First-principles data

r2SCAN with spin–orbit coupling predicts that lithium metaphosphate in P2$_1$/c has a valence-band spin-splitting energy of 0.00 meV, a linear-in-k valence-band spin-splitting parameter of 0.00 eV Å, a spin splitting Δ$_{CB}$ of 0.00 meV and a SOC-induced spin-splitting parameter α (conduction band) of 0.00 eV Å.
r2SCAN meta-GGA gives Al$_8$Si (aluminum silicide) in I4/mmm a Bader partial charge averaged over Al sites of 0.20 e and a Bader partial charge averaged over Si sites of -1.60 e.
r2SCAN meta-GGA gives the Ba-Mg-Ga-Sn compound Ba$_2$MgGa$_4$Sn$_3$ in P$\bar{4}$m2 a Ba 5d contribution to N(E$_F$) in states per eV per Ba atom of 0.30, a Ga 4s contribution to N(E$_F$) in states per eV per Ga atom of 0.097, a Ga 4p contribution to N(E$_F$) in states per eV per Ga atom of 0.33, a Sn 5s contribution to N(E$_F$) in states per eV per Sn atom of 0.073 and a Sn 5p contribution to N(E$_F$) in states per eV per Sn atom of 0.20.
HSE06 hybrid DFT predicts that sigma-dinickel diphosphate in P2$_1$/c has a computed electronic band gap of 5.44 eV.